{"compound": "beta-sodium azide", "method": "PBEsol+D3(BJ)", "remark": "doubtful: it includes the strain energy of another functional's geometry", "ΔHf [eV/atom]": -0.3, "lab value": "formation enthalpy = 21.71 kJ/mol (298 K)"}
{"compound": "B4C3", "space_group": "R-3m", "method": "GGA-PBEsol", "ΔHf [eV/atom]": 0.2}
{"compound": "TaVN₂", "space_group": "No. 25", "method": "GGA-PBEsol", "ΔHf [eV/atom]": -1.3}
{"compound": "NiCuAl2", "space_group": "P-6m2", "method": "LDA", "ΔHf [eV/atom]": -0.3}
{"compound": "Ga₃Ni₂", "space_group": "No. 164", "method": "GGA-PBEsol", "ΔHf [eV/atom]": -0.5}
{"compound": "A15 V₃Ir", "method": "LAK", "remark": "doubtful: it includes the strain energy of another functional's geometry", "ΔHf [eV/atom]": -0.6}
{"compound": "SnSi₅", "space_group": "No. 119", "method": "GGA-PBEsol", "ΔHf [eV/atom]": 0.1}
{"compound": "BaSrMg₄Sb₄", "space_group": "No. 12", "method": "LDA", "remark": "doubtful: it includes the strain energy of another functional's geometry", "ΔHf [eV/atom]": -0.8}
{"compound": "BPS4", "space_group": "I-4", "method": "GGA-PBEsol", "ΔHf [eV/atom]": -0.3}
{"compound": "α-ThSi2-type calcium disilicide", "method": "GGA-PBE", "ΔHf [eV/atom]": -0.4, "lab value": "CaSi2 (C12, R-3m): formation enthalpy = -151 kJ/mol (298 K)"}
{"compound": "NiAg", "space_group": "No. 141", "method": "GGA-PBE", "remark": "doubtful: it includes the strain energy of another functional's geometry", "ΔHf [eV/atom]": 0.3}
{"compound": "Cu3NbS4", "space_group": "I-42m", "method": "PET-MAD-S 1.6 (machine-learned potential)", "ΔHf [eV/atom]": -0.7}
{"compound": "MgCuO₂", "space_group": "No. 160", "method": "GGA-PBEsol", "ΔHf [eV/atom]": -1.5}
{"compound": "Ca₃CdO₄", "space_group": "No. 221", "method": "PBE+D3", "remark": "doubtful: it includes the strain energy of another functional's geometry", "ΔHf [eV/atom]": -2.6}
{"compound": "Ti₂WRu₃", "space_group": "No. 123", "method": "GGA-PBEsol", "ΔHf [eV/atom]": -0.4}
{"compound": "B3N2As", "space_group": "I-4m2", "method": "r²SCAN", "ΔHf [eV/atom]": -0.3}